DFT results

bare (001) surface of monoclinic HfO2, etch step *HfCl + HCl(g) → *HfCl-Cl + H (on 1 O), where Cl is shared with Hf (HCl splitting its H-Cl bond; once the site has reacted with 1 HCl), in-plane supercell area: 1.06 nm2
functional: r2SCAN+rVV10
remark: the surface is metastable, as it has a lower form
atomic charge of the reacting Hf atom at the transition state from Bader analysis: 2.61 e
atomic charge of the reacting O atom at the transition state from Bader analysis: -1.28 e
atomic charge of the reacting Cl atom at the transition state from Bader analysis: -0.53 e
atomic charge of the reacting H atom at the transition state from Bader analysis: 0.47 e

HfF4(100) surface, ligand transfer F* + In(CH3)3 → CH3* + InF(CH3)2, which hands CH3 to a top Hf atom (originally bonded to 6 F), in-plane supercell area: 1.52 nm2
functional: r2SCAN+rVV10
atomic charge of the reacting Hf atom at the transition state from Bader analysis: 2.82 e
atomic charge of the reacting F atom at the transition state from Bader analysis: -0.73 e
atomic charge of the reacting In atom at the transition state from Bader analysis: 1.38 e
atomic charge of the reacting C atom at the transition state from Bader analysis: -0.54 e